Formula; Space group; System; Functional; Remark; Result
Ta3Cr4; I4/mmm, No. 139; -; MACE-MPA-0 (machine-learned potential); -; V/N 14.6 A^3/atom
Cu2MgI4; Cmmm, No. 65; -; PET-OMAD-S+D3(BJ) (machine-learned potential); -; V/N 24.7 A^3/atom
Ti2VIr2CoAl2; I222, No. 23; -; PET-OMat-S (machine-learned potential); -; bulk modulus 182 GPa
ScMnCl5; C2/c, No. 15; up-up-down-down magnetic structure; BEEF-vdW; -; magnetization M 0.00 μ_B/atom
MnV4Co2Pd; I4/mmm; on the lattice of MnFe4Co2Pd; PBEsol+DMFT; -; "largest long-lived d-shell local moment in the paramagnetic state 0.737 μ_B; largest instantaneous d-electron local moment 1.954 μ_B; mass enhancement m*/m 1.864"
ordered Mo0.25W0.75Te2; Imm2, No. 44; -2% (010) biaxial strain; rev-vdW-DF2; doubtful; conduction-band effective mass 0.40 m0
LiCuAlGaSe4; Ama2; -; PET-OMAD-S (machine-learned potential); -; "shear modulus (VRH average) 21.75 GPa; VRH Young's modulus 57.57 GPa; maximum zone-centre vibrational frequency of the computational cell 404.8 cm⁻¹; total-energy difference E − E(ordered I-4) 0.466 meV/atom; Poisson's ratio (Hill) 0.323; polycrystalline longitudinal elastic wave velocity vl 4.260 km/s"
Cs2SnBrCl3I2; Amm2, No. 38; -; LDA; doubtful: it includes the strain energy of another functional's geometry; total-energy difference E − E(ordered Fmm2) 9.227 meV/atom